Simulation summary

reaction Ir(CH2CHCHCH2)(Cp)* → Ir(cyclo[CCHCHCHCH])(CH2CHCHCH2)* + H* on Ir(211) precovered with 7.7 O per nm², A = 1.82 nm² by harmonic transition-state theory on RPBE//rev-vdW-DF2 (remark: may be too fast, as any rise to the separated fragments isn't counted; the reactant is unbound in this method, so this means little) => log10 k_fwd (s⁻¹) at 200 °C -0.9, log10 k_fwd (s⁻¹) at 300 °C 1.5, log10 k_fwd (s⁻¹) at 400 °C 3.1
the reaction ZrCpCl2* + AlH3Cl* → ZrHCpCl2* + AlH2Cl* on Al-terminated D023-ZrAl3(110) by harmonic transition-state theory on RPBE//rev-vdW-DF2 => log10 of the forward rate constant in s⁻¹ at 200 °C, per site at unit coverages 1.0, log10 of the forward rate constant in s⁻¹ at 300 °C, per site at unit coverages 3.2, log10 of the forward rate constant in s⁻¹ at 400 °C, per site at unit coverages 4.7, log10 of the reverse rate coefficient in s⁻¹ per surface site at 300 °C, for unit coverages of the reacting species -1.2
surface reaction CH3CH(CH3)NCHCHNC(CH3)CH3(ads) + O(ads) → CH3CH(CH3)NCHCNC(CH3)CH3(ads) + OH(ads) on Ni(111) by harmonic transition-state theory on RPBE//rev-vdW-DF2 => log10 of the forward rate constant in s⁻¹ at 200 °C, per site at unit coverages 4.2, log10 of the forward rate constant in s⁻¹ at 300 °C, per site at unit coverages 5.9, log10 of the forward rate constant in s⁻¹ at 400 °C, per site at unit coverages 7.0, log10 of the reverse rate coefficient in s⁻¹ per surface site at 300 °C, for unit coverages of the reacting species 4.8
the reaction SiH2Cl2* → SiHCl2* + H* on Si-terminated tetragonal WSi2(112) precovered with 14.5 O per nm², 1.24 nm² cell by harmonic transition-state theory on r2SCAN+rVV10//rev-vdW-DF2 (remark: the same calculation in rev-vdW-DF2 missed its lab check on clean surfaces' barriers; the surface itself rearranges; it may split as it lands; the layer has a lower arrangement that the search missed; the barrier may be too high, as the path starts above the reactants' lowest state; the layer rearranges into a higher form than its reference, and a lower one may exist; may include a further rebuilding of the surface) => log10 k_fwd (s⁻¹) at 200 °C -16.8, log10 k_fwd (s⁻¹) at 300 °C -11.7, log10 k_fwd (s⁻¹) at 400 °C -8.1
CCHCHCHCC(a) → CCHCHCHC(a) + C(a), RuAl(110), Al/Ru termination by harmonic transition-state theory on rev-vdW-DF2 (remark: this method missed its lab check on barriers) => log10 k_fwd (s⁻¹) at 200 °C 0.0, log10 k_fwd (s⁻¹) at 300 °C 2.1, log10 k_fwd (s⁻¹) at 400 °C 3.6, log10 of the reverse rate coefficient in s⁻¹ per surface site at 300 °C, for unit coverages of the reacting species -3.4
surface reaction SiH3Cl* → SiH3* + Cl* over Si-terminated CoSi2(111) with a preadsorbed cyclopentadienyl density of 4.0 per nm², A = 1.49 nm² by harmonic transition-state theory on rev-vdW-DF2 (remark: this method missed its lab check on clean surfaces' barriers; the layer has a lower arrangement that the search missed; a structure isn't fully relaxed; a lower path, on which other bonds change too, may exist; the barrier may be too low, as DFT didn't follow the whole path) => log10 k_fwd (s⁻¹) at 200 °C -3.7, log10 k_fwd (s⁻¹) at 300 °C -0.7, log10 k_fwd (s⁻¹) at 400 °C 1.5, log10 of the reactive sticking probability at 300 °C, assuming no blocking by the layer -13.1
the reaction CCHCHCHCC* → CCCHCHCC* + H* on Rh(100) by harmonic transition-state theory on optB88-vdW//rev-vdW-DF2 (remark: the same calculation in rev-vdW-DF2 missed its lab check on barriers) => log10 k_fwd (s⁻¹) at 200 °C 7.1, log10 k_fwd (s⁻¹) at 300 °C 8.1, log10 k_fwd (s⁻¹) at 400 °C 8.8, log10 of the reverse rate coefficient in s⁻¹ per surface site at 300 °C, for unit coverages of the reacting species 6.8
loss of one I atom from adsorbed BI3 to the Mo(110) surface, leaving BI2* and I* by harmonic transition-state theory on r2SCAN+rVV10//rev-vdW-DF2 (remark: the same calculation in rev-vdW-DF2 missed its lab check on barriers; no saddle, as the path falls straight to the products; a reactant or product has no intact minimum; further bonds break past the saddle) => log10 k_fwd (s⁻¹) at 200 °C 13.0, log10 k_fwd (s⁻¹) at 300 °C 13.0, log10 k_fwd (s⁻¹) at 400 °C 12.9, log10 of the reactive sticking coefficient at 300 °C 0.0
CH3C(CH2)NCHCH* dissociation to CH2C(CH2)NCHCH* and H* on NiSi(010) with mixed Ni/Si termination (indexed with b < a < c) by harmonic transition-state theory on optB88-vdW//rev-vdW-DF2 (remark: the same calculation in rev-vdW-DF2 missed its lab check on barriers) => log10 k_fwd (s⁻¹) at 200 °C 5.4, log10 k_fwd (s⁻¹) at 300 °C 6.6, log10 k_fwd (s⁻¹) at 400 °C 7.5, log10 of the reverse rate coefficient in s⁻¹ per surface site at 300 °C, for unit coverages of the reacting species 5.7
elementary step CH2CCH* + * → CH2C* + CH* on Pt(111) by harmonic transition-state theory on RPBE//rev-vdW-DF2 (remark: the barrier may be far too high, as the top wasn't joined to the reactant; no saddle, as the path falls straight to the products) => log10 k_fwd (s⁻¹) at 200 °C 1.4, log10 k_fwd (s⁻¹) at 300 °C 3.4, log10 k_fwd (s⁻¹) at 400 °C 4.9, log10 of the reverse rate coefficient in s⁻¹ per surface site at 300 °C, for unit coverages of the reacting species -2.1
reaction Hf(CH3)Cp2* → HfCp2* + CH3* on Hf/N-terminated HfN(100) by harmonic transition-state theory on optB88-vdW//rev-vdW-DF2 (remark: the same calculation in rev-vdW-DF2 missed its lab check on barriers; the saddle has no imaginary mode on a rigid slab) => log10 k_fwd (s⁻¹) at 200 °C 8.8, log10 k_fwd (s⁻¹) at 300 °C 9.5, log10 k_fwd (s⁻¹) at 400 °C 10.0, log10 of the reverse rate coefficient in s⁻¹ per surface site at 300 °C, for unit coverages of the reacting species 5.5
dissociation of RuCl2(CO)3* into RuCl2(CO)2* and CO* on the Ru(0001) surface precovered with CO at 7.9 nm⁻², A = 1.02 nm² by harmonic transition-state theory on rev-vdW-DF2 (remark: this method missed its lab check on clean surfaces' barriers; may be too fast, as any rise to the separated fragments isn't counted) => log10 k_fwd (s⁻¹) at 200 °C 8.6, log10 k_fwd (s⁻¹) at 300 °C 9.3, log10 k_fwd (s⁻¹) at 400 °C 9.8, log10 of the reactive sticking probability at 300 °C, assuming no blocking by the layer 0.0
the reaction Mo((CH3)3CN)2(N(CH3)2)2* → Mo((CH3)3CN)(N(CH3)2)2* + (CH3)3CN* on Si-terminated Mo3Si(110) by harmonic transition-state theory on RPBE//rev-vdW-DF2 (remark: the barrier may be far too high, as the path may not begin at the reactant's lowest pose; the reactant is unbound in this method, so this means little) => log10 k_fwd (s⁻¹) at 200 °C -3.0, log10 k_fwd (s⁻¹) at 300 °C -0.4, log10 k_fwd (s⁻¹) at 400 °C 1.5
hydrogen transfer to the surface (CH4* → CH3* + H*) on Si-terminated NbSi2(10-12) with an initial Si adatom density of 15.6 nm⁻², A = 1.53 nm² by harmonic transition-state theory on optB88-vdW//rev-vdW-DF2 (remark: the same calculation in rev-vdW-DF2 missed its lab check on clean surfaces' barriers; an adsorbed state may be short-lived; the layer has a lower arrangement that the search missed; the layer is metastable; may be too fast, as any rise to the separated fragments isn't counted) => log10 k_fwd (s⁻¹) at 200 °C -9.7, log10 k_fwd (s⁻¹) at 300 °C -6.2, log10 k_fwd (s⁻¹) at 400 °C -3.8
the reaction SiHCl* → SiH* + Cl* on Si/Ti-terminated C54-TiSi2(131) (axes a < b < c) by harmonic transition-state theory on rev-vdW-DF2 (remark: this method missed its lab check on barriers; the saddle has no imaginary mode on a rigid slab) => log10 k_fwd (s⁻¹) at 200 °C 12.4, log10 k_fwd (s⁻¹) at 300 °C 12.4, log10 k_fwd (s⁻¹) at 400 °C 12.4, log10 of the reverse rate coefficient in s⁻¹ per surface site at 300 °C, for unit coverages of the reacting species 6.5
the reaction CHNH2* → CHNH* + H* on Al/Cu-terminated η2-CuAl(001) (axes b < c < a) by harmonic transition-state theory on r2SCAN+rVV10//rev-vdW-DF2 (remark: the same calculation in rev-vdW-DF2 missed its lab check on barriers) => log10 k_fwd (s⁻¹) at 200 °C 3.6, log10 k_fwd (s⁻¹) at 300 °C 5.3, log10 k_fwd (s⁻¹) at 400 °C 6.5, log10 of the reverse rate coefficient in s⁻¹ per surface site at 300 °C, for unit coverages of the reacting species 2.0